Calculated properties

CuSn2 (space group Fm-3m, #225) by vdW-DF2 => theoretical band gap 0.00 eV
Li3N (space group Pm-3m, #221), ε_[001] = -1%, uniaxial by r2SCAN => theoretical band gap 1.15 eV; vs lab value: unstrained Li3N (P6/mmm): band gap = 2.2 eV (300 K)
Hf2CTe (space group R-3m, #166) by r2SCAN => theoretical band gap 0.00 eV
MgYSn2 (space group P4/mmm, #123), applied [001]–[110] shear of +0.75% by rMS-RPBEl => theoretical band gap 0.00 eV
TiV2Ga3 (space group Cmmm, #65), [010] axis strained by +2.4%, remaining dimensions unchanged by PBEsol => theoretical band gap 0.00 eV
PbSi4C (space group Imm2, #44), [010] axis strained by -3.6%, remaining dimensions unchanged by HSE06 => theoretical band gap 0.00 eV
CaAsN (space group P2_1/m, #11) by r2SCAN => theoretical band gap 0.00 eV
CsCaCO3F (space group P-6m2, #187) by r2SCAN => theoretical band gap 5.02 eV